With HSE, we obtain for GaAl4P4As in I-4 a formation energy from the elements of -0.66 eV per atom. With PET-OMAD-S (machine-learned potential), we obtain for Cu3AgZn2Si2S8 in C2 a formation energy from the elements of -0.56 eV per atom. With revTPSS, we obtain for Cs5AuO2Te in P4/mmm (remark: doubtful: it includes the strain energy of another functional's geometry) a formation energy from the elements of -1.03 eV per atom. Calculations on Hf2MoCd in P4/mmm with GGA-PBEsol yield a formation energy from the elements of -0.13 eV per atom. With PET-OMat-S (machine-learned potential), we obtain for Nb2TaW6 in C2/m a formation energy from the elements of -0.06 eV per atom. Calculations on Nb2MoGe2 in P4/mbm with HSE yield a formation energy from the elements of -0.38 eV per atom. Calculations on KLaTa2O6 in Fm-3m with MACE-MPA-0 (machine-learned potential) yield a formation energy from the elements of -2.91 eV per atom. Calculations on MgZn3Hg2S6 in P1 with MACE-MPA-0 (machine-learned potential) yield a formation energy from the elements of -0.68 eV per atom. With vdW-DF-cx, we obtain for NaLa2TlTe4 in P2/m (remark: doubtful: it includes the strain energy of another functional's geometry) a formation energy from the elements of -1.26 eV per atom. Calculations on MoW2Se3Te3 in P3m1 with r2SCAN+rVV10 yield a formation energy from the elements of -0.17 eV per atom. Calculations on La6SiPb2 in Amm2 with r²SCAN yield a formation energy from the elements of -0.64 eV per atom. With r2SCAN+rVV10, we obtain for NbPt2SSe5 in P3m1 a formation energy from the elements of -0.61 eV per atom. With rev-vdW-DF2, we obtain for Mo2SSe3 in P1 a formation energy from the elements of -0.63 eV per atom. With MS-B86bl, we obtain for TiIrCo4 in F-43m (remark: doubtful: it includes the strain energy of another functional's geometry) a formation energy from the elements of -0.26 eV per atom. Calculations on Ge2TiTe4 in C2/m with MS2 (remark: doubtful: it includes the strain energy of another functional's geometry) yield a formation energy from the elements of -0.26 eV per atom. With GGA-PBEsol, we obtain for Li2Sn2Te3 in P21/c a formation energy from the elements of -0.48 eV per atom.